{"compound": "Ba2Ca2SbBiS", "space_group": "I4mm, No. 107", "method": "DFT-PBEsol", "electron effective mass m* [m_0]": 0.16}
{"compound": "Ti4N2O5", "space_group": "I4cm, No. 108", "method": "DFT-r2SCAN", "electron effective mass m* [m_0]": 1.07}
{"compound": "Ti3Pt2NiSi3", "space_group": "P3m1, No. 156", "system": "+1% uniaxial strain parallel to [11-20]", "method": "DFT-PBEsol", "remark": "doubtful", "electron effective mass m* [m_0]": 1.93}
{"compound": "KBaP", "space_group": "F-43m, No. 216", "system": "(110)-plane biaxial strain: -2.4%", "method": "DFT-HSE06", "electron effective mass m* [m_0]": 0.27}